Computed values

Compound & System & Functional & Remark & Result \\
\hline
As replacing Si at the (113) twin boundary in C54-phase TiSi$_{2}$ & 0.72 nm² of boundary area per solute atom, cell axes in order of increasing length a, b, c & DFT-r2SCAN & not checked against measurements & E$_{seg}$,min (from a substitutional site in bulk TiSi$_{2}$, negative if bound) -0.20 eV \\
gaseous Sb(OEt)3 & name: triethoxoantimony & ωB97M-V//ωB97X-D3(BJ) & not checked against measurements & vertical ionization potential 9.47 eV; first adiabatic ionization energy (cation relaxes to a rearranged structure) 8.40 eV; adiabatic electron affinity (AEA) 0.27 eV; anion VDE 2.21 eV \\